Within PET-MAD-S 1.6 (machine-learned potential), KBe4As3 (space group P4/mmm) is found to have an arithmetic mean of the Voigt and Reuss shear moduli of 34.48 GPa, a polycrystalline Young's modulus (Hill) of 83.30 GPa, a C<sub>11</sub> of 144.3 GPa, a C<sub>12</sub> of 3.61 GPa, a C<sub>13</sub> of 19.06 GPa and a C<sub>33</sub> of 71.09 GPa.

orthorhombic Be<sub>2</sub>SeS (space group Cmmm, No. 65) was studied in PET-OMAD-S (machine-learned potential), where its arithmetic mean of the Voigt and Reuss shear moduli equals 40.24 GPa, its polycrystalline Young's modulus (Hill) equals 103.2 GPa, its highest phonon frequency at q = 0 for the cell used in the calculation equals 594.6 1/cm, its ΔH<sub>mix</sub> relative to BeS (P42/mnm) and BeSe (P42/mnm) equals 7.624 meV/atom, its Poisson's ratio (Hill) equals 0.282 and its aggregate compressional wave velocity V<sub>P</sub> equals 6.339 km/s.

orthorhombic Ni<sub>6</sub>ZnTi (space group Cmmm, No. 65) (with the lattice vectors of ZrTiNi<sub>6</sub>) was studied in r2SCAN (remark: without LO-TO splitting), where its top zone-centre optical mode equals 234 1/cm.

monoclinic Hg<sub>2</sub>CdS<sub>2</sub>Se (space group C2, No. 5) was studied in PBEsol (remark: doubtful), where its static ε<sub>r</sub> equals 21.0.

Within r2SCAN, trigonal Sn<sub>5</sub>Ge<sub>4</sub>C<sub>3</sub> (space group P3m1, No. 156) is found to have a mean atomic volume of 20.1 A^3/atom.

tetragonal PtRh<sub>2</sub>Zn (space group I4/mmm, No. 139) was studied in LDA, where its calculated electronic band gap equals 0.00 eV.

Within r2SCAN, rhombohedral CaGeTe<sub>2</sub> (space group R-3m, No. 166) (pressure: 3 GPa) is found to have a volumetric change of -5.743 %.

Within r2SCAN+SOC, orthorhombic Nb<sub>2</sub>AlC<sub>2</sub> (space group Immm, No. 71) (with the lattice vectors of ZrNb<sub>2</sub>C<sub>2</sub>) is found to have a calculated electronic band gap of 0.00 eV.

CaPdAuAg (space group I-4m2) was studied in PBEsol, where its mean atomic volume equals 18.1 A^3/atom.

1T-VS2 (space group P-3m1) was studied in LDA, where its mean atomic volume equals 15.5 A^3/atom.

Within r2SCAN, the cesium sodium scandium chloride CsNa2ScCl6 (space group R3, #146) is found to have a theoretical density of 2.567 g/cm^3, an average distance from each atom to its closest neighbor of 2.645 angstrom, a cell parameter a of 7.076 angstrom, a c of 19.53 angstrom and a Sc-site bond length averaged over the 6 nearest neighbours of 2.515 angstrom.

tetragonal PbAgTeF (space group P4/nmm, No. 129) was studied in r2SCANh, where its calculated electronic band gap equals 1.64 eV.

Within HSE06, monoclinic Mo<sub>2</sub>VS<sub>4</sub> (space group C2/m, No. 12) (remark: not the ground state) is found to have a calculated electronic band gap of 0.00 eV.

monoclinic Ga<sub>3</sub>AlO<sub>4</sub> (space group C2, No. 5) was studied in r2SCAN, where its CBM effective mass equals 0.34 m_0.

Within r2SCAN, cubic BiAgTl<sub>2</sub>Cl<sub>6</sub> (space group Fm-3m, No. 225) is found to have an E<sub>form</sub> of -1.04 eV/atom.

Within PBEsol, monoclinic Rh<sub>2</sub>Mn<sub>2</sub>Ca<sub>2</sub>AsP<sub>3</sub> (space group C2, No. 5) (remark: doubtful: it relaxed to a cell whose proportions differ from the given one's by over 8%) is found to have an E<sub>form</sub> of -0.89 eV/atom.

tetragonal Cd<sub>2</sub>Ru (space group I4/mcm, No. 140) was studied in optB86b-vdW, where its calculated electronic band gap equals 0.00 eV.

orthorhombic Mg<sub>2</sub>NaCsAsP (space group Imm2, No. 44) was studied in PBEsol, where its CBM effective mass equals 0.16 m_0.

NaAg2ScCl6 (space group R-3) (+2% uniaxial strain along [1-100], other dimensions held) was studied in r2SCAN, where its wavenumber of the lowest-lying optical phonon at the Brillouin zone centre (negative if imaginary) equals 31.80 1/cm, its orientationally averaged electronic relative permittivity ε<sub>r</sub>,∞ equals 3.398 and its isotropically averaged refractive index n(λ → ∞) equals 1.843.

Within r2SCAN, tetragonal magnesium selenide (MgSe) (space group P4<sub>2</sub>/mnm, No. 136) (biaxially strained by -0.8% in the (100) plane) is found to have a c of 4.236 angstrom, a theoretical density of 3.138 g/cm^3, an average distance from each atom to its closest neighbor of 2.551 angstrom, a shortest Se–neighbor distance in the first coordination shell of 2.551 angstrom, a maximum first-shell bond length around selenium of 2.593 angstrom and a strain component in the direction normal to (100) of 1.339 %. When unstrained MgSe (phase not stated) is measured, the density is 4.21 g/cm³.

Within rVV10, trigonal aluminum monotelluride (AlTe) (space group P-3m1, No. 164) (remark: without LO-TO splitting) is found to have a top zone-centre optical mode of 421 1/cm.

K2Na3H5 (space group C2/m) was studied in r2SCAN, where its static ε<sub>r</sub> equals 8.2.

Within HSE06, orthorhombic PtPdRu<sub>2</sub>O<sub>8</sub> (space group Immm, No. 71) (remark: doubtful: the run may have ended in a false, metastable or unconverged electronic or spin state) is found to have a near-Fermi-level density of states (DOS, window half-width ≈ 0.4 eV) of 0.258 states/eV per atom and a highest phonon frequency at q = 0 for the cell used in the calculation of 780.4 1/cm.

Within PBEsol, Pb2Sn2Se2TeS (space group Pmm2) is found to have a highest phonon frequency at q = 0 for the cell used in the calculation of 184.8 1/cm.